Simulation summary

Formula; System; Theory; Remark; Equilibrium length of the newly formed Ge-Br bond in the optimized product structure [Å]
Ge(100)-(2×1), with one Br on each dimer atom; "etch step (*Ge)2GeBr2 + Br(g) → (*Ge)GeBr3 + *Ge• (Br• breaking the Ge-Ge back bond; once the site has reacted with 1 Br2), 1.28 nm² cell"; r2SCAN+rVV10; "includes the strain of a crowded layer; one ligand starts as a bridge to another atom; other bonds change too"; 2.33